Simulation summary

In5Hg5Sb6Te4(001) surface [P-4m2] | DFT-PBE | surface energy per unit area: 0.13 J/m^2
Ba2H2Te [P-3m1] | DFT (r2SCAN) | volume: 30.5 Å^3/atom
B(C(F)F)Cl2 at 150 °C | B3LYP-D3(BJ) energies with OrbMol vibrations in transition-state theory | log10 of the selectivity ratio in favor of oxide: -4.91
4H-SiC grown at T = 1400 °C with anion share 0.8 and doped with Al to 10^17.55 cm^-3 | Our DFT code (r2SCAN) | log10 p (cm^-3): 17.13 | supersaturation in energy terms: -1.30 eV
filled Re3B-type V3PN(130) surface | learned potential, on a structure that it relaxed and DFT didn't | ΔE_ads of N* (MLFF energy, MLFF-optimised geometry): -0.64 eV
La3ThPO5 [P3m1] | DFT-PBE | heat of formation: -3.13 eV/atom
ThCuZnGe2 [I-4m2] | DFT (r2SCAN) | mass density: 9.13 g/cc | formation energy with respect to competing phases: 58 meV/atom | cohesive energy: 4.24 eV/atom | D(E_F): 0.46 per eV per atom
SiO2: α-quartz with 2 N and 1 O added, structure 50bbee | Our DFT code (PBEsol) | energy referenced to the starting point: -9.44 eV
PaCaGe3 [Immm] | DFT (r2SCAN) | volume: 22.3 Å^3/atom
GaIrBa(001) surface [P4/nmm] | r2SCAN+rVV10 | valence band maximum below the vacuum level: 2.22 eV
Lu5In3 [P63/mcm], (0001) surface, another cut | DFT-PBE | surface energy per unit area: 1.02 J/m^2
Na5C2H3Cl5 [P2/m] | DD-RSH-CAM | calculated excess of the smallest direct bandgap over the fundamental bandgap at the DD-RSH-CAM level: 0.00 eV
Pd2BaSi(101) surface [Pnma] | DFT (r2SCAN) | surface energy per unit area: 0.55 J/m^2
Al2Ba3SiO8 [P3m1] | DFT (r2SCAN) | magnetic moment per atom: 0.00 μB per atom
Ba2Rh9B6 [P6/mmm] | DFT (r2SCAN) | mass density: 8.67 g/cc | formation energy with respect to competing phases: -40 meV/atom | cohesive energy: 5.79 eV/atom | D(E_F): 0.22 per eV per atom
Cu2MoNbTi2 [Pmma] | DFT (r2SCAN) | mass density: 7.63 g/cc | cohesive energy: 4.98 eV/atom | D(E_F): 0.719 per eV per atom
barium hydride [P63/mmc] | DFT (r2SCAN) | heat of formation: -0.62 eV/atom [experiment: BaH2 (Pnma): formation enthalpy -41 kcal/mol (298 K)]
CdBaOS [P63mc] | DFT (r2SCAN) | heat of formation: -1.90 eV/atom
HfO2: monoclinic HfO2 with 1 C, 1 F and 3 H added, and 1 O removed, structure fc10a5 | Our DFT code (PBEsol) | energy referenced to the starting point: -3.89 eV
In2O3: In2O3 with 1 N and 2 Sn added, and 2 In removed, in charge state +1, structure 574de1 | Our DFT code (PBEsol) | energy referenced to the starting point: -0.41 eV
PbCdB2O6 [R-3] | DFT (r2SCAN) | conduction-band effective mass: 0.54 m_e
SnS, doped with 10^18.15 cm⁻³ Na, grown at 400 °C with anion share 1 and 10^−2.5 bar of hydrogen, annealed at 275 °C | VASP (PBEsol) (remark: hydrogen from H2 or its compound with the anion, whichever gives it the lower chemical potential) | log10 p (cm^-3): 19.38 | supersaturation in energy terms: -0.467 eV
IrRhLa2(110) surface [Fm-3m] | r2SCAN+rVV10 | vacuum work function: 2.99 eV
Os3Pt on Os(0001) at 175 °C and 1000 Pa | VASP (RPBE) (remark: counted from water less hydrogen) | ΔE_O: -0.07 eV